The reaction HfCl4 → HfCl3* + Cl* at a full inhibitor layer of butyl(dimethylamino)dimethylsilane (bound by SiMe2(nBu)(NMe2) + H* → SiC6H15* + C2H7N; 2.5 per nm²) on amorphous HfO2 with 6.7 OH per nm² (1.19 nm² cell, gas at 10 Pa) was studied in transition-state theory on r2SCAN+rVV10 (remark: not checked against measurements; from a constrained structure, not a true saddle; in the adsorbed product the ligand only bridges to the surface; one patch of a glass that a learned potential made; other bonds change too; the top may be a constrained point on the way into the layer; the top of the way in, as none of the reaction's own was located; with estimated vibrations), where its log10 of the site-normalized net reaction rate in s⁻¹ at 150 °C, with competing channels neglected equals -11.3, its log10 of the site-normalized net reaction rate in s⁻¹ at 250 °C, with competing channels neglected equals -9.5 and its log10 of the site-normalized net reaction rate in s⁻¹ at 350 °C, with competing channels neglected equals -8.2.